Calculated properties

compound; space group; system; method; remark; surface energy per unit area [J/m2]
VSn₂(0001) surface; No. 181; 12.1 Å film; PET-OMat-S (machine-learned potential); -; 0.69
orthorhombic GdVO₃(100) surface; -; 11.2 Å film; MACE-MPA-0 (machine-learned potential); not the ground state; 1.28
Sc₃HfCu₂(110) surface; No. 99; 9.0 Å film; SevenNet-l3i5 (machine-learned potential); -; 0.98
YTaGe(100) surface; No. 129; 10.0 Å film; r2SCAN meta-GGA; -; 1.90
ThAsS(101) surface; No. 129; 14.3 Å film; HSE06 hybrid DFT; doubtful: it includes the strain energy of another functional's geometry; 0.86
TaPt; P4/mmm; (110) surface, 13.8 Å film; DFT-LDA; doubtful: it includes the strain energy of another functional's geometry; 3.27
Cs₂SbOF₅(100) surface; No. 107; 9.5 Å film; r2SCAN meta-GGA; -; 0.14
MgSc₂Co(110) surface; No. 123; 6.6 Å film; HSE06 hybrid DFT; doubtful: it includes the strain energy of another functional's geometry; 1.39
TaIrCo; P63/mmc; (10-10) surface, 14.6 Å film; N12; -; 2.81
TiSiO₄(001) surface; No. 113; 11.4 Å film; MACE-MPA-0+D3(BJ) (machine-learned potential); -; 2.37
Ti₂ZnAl(110) surface; No. 123; 7.9 Å film; DFT (PBEsol); -; 1.89
Pd₃CuZn(001) surface; No. 63; 6.1 Å film; DFT (PBEsol); -; 1.77